Simulation summary

Crystal, Theory, Remark, Work of separation [J/m²]
"P63/mmc Zr(10-11) on P63/mmc Al5C3N(0001), fit 2", r2SCAN+rVV10, this method failed a lab check: work of separation, 2.69